Computed values

crystal  symmetry  system  theory  remark  result
MoNiP (molybdenum nickel phosphide)  No. 62  Cr_Mo defect, on 1 of 8 sublattice sites  r2SCAN-L  doubtful: it includes the strain energy of another functional's geometry  substitution energy -0.09 eV
Al2 Cd1 Cu4 Te8 Zn1  No. 38  -  PET-OMat-S (machine-learned potential)  -  transverse speed of sound in a polycrystal 1.636 km/s; elastic Debye temperature 179.8 K
A15 Mo3Ge  -  -  r2SCAN  -  density of states within about 0.4 eV of the Fermi level 0.484 states/eV per atom
Al2 Ga1 P2 Sb1  No. 8  -  PBEsol  doubtful  hole mass (harmonic mean over directions) 0.388 m_e
TiNbC  R3m  Si substituting for C (site 2 of 2), 1 in 8  r2SCAN  -  lattice constant c 15.30 Å; mean distance from the doped site to its 6 nearest neighbours 2.379 Å; change in volume per atom 4.095 %
intermetallic ScNi2Zn(110) surface  No. 123  8.8-Å-thick slab  LDA  -  density of states within about 0.2 eV of the Fermi level 0.484 states/eV per atom
Ti2Se3  P21/m  neutral Se vacancy (3-fold site), 30-atom cell, Se-rich  PBEsol  -  defect formation energy 3.21 eV
Ni10Ag2ZnSb3 (nickel silver zinc antimonide)  No. 25  closely spaced dopants  PBEsol  -  density of states within about 0.4 eV of the Fermi level 0.796 states/eV per atom; interaction energy of the pair (negative for attraction) -0.691 eV